First-principles data

When Sr₄PtPd (No. 12) is calculated with DFT-PBEsol (remark: without LO-TO splitting), the highest-frequency Γ mode without LO–TO splitting is 132 1/cm.

When LaSc2InN (P4/mmm) is calculated with DFT-r2SCAN, the electron-phonon resistivity at 300 K is 41 uOhm cm.

We ran DFT-PBEsol on InPS (No. 11) and found that its softest optical mode frequency at q = 0 (negative if unstable) is 46.73 1/cm.

When InGa3As4 (R3m) is calculated with GFN1-xTB (tight binding), the volume per atom is 24 Å^3/atom.

In experiments on unstrained NbO (NaCl type, Pm-3m), the band gap is 0 eV (a metal, no gap). We ran DFT-HSE06 on NbO (No. 221) (uniaxial strain ∥ [111]: +1%, transverse dimensions constant) and found that its theoretical band-gap energy is 0.0 eV.

When Ca3SeC3 (Cmmm) (+1.5% uniaxial strain along [010], other dimensions held) is calculated with DFT-HSE06, the average nearest-neighbor distance is 2.010 Å, the shortest Se–neighbor distance in the first coordination shell is 2.775 Å and the longest Se bond length in the first coordination shell is 3.008 Å.

We ran DFT-PBEsol on Ti₂Ta₃ (No. 166) and found that its elastic stiffness coefficient c33 is 235.6 GPa, its elastic stiffness coefficient c44 is 38.97 GPa, its direction-averaged Drude plasma frequency is 5.661 eV, its intraband plasma frequency ωp (E ∥ ab) is 5.595 eV, its Drude plasma energy ħω_p along the c axis is 5.791 eV and its directionally averaged resistivity–mean free path product is 5.991 10⁻¹⁶ Ω m².

We ran DFT-HSE06 on Pb₆S₅ (No. 12) (-1% isotropic strain within the (001) plane) and found that its volume per atom is 28 Å^3/atom.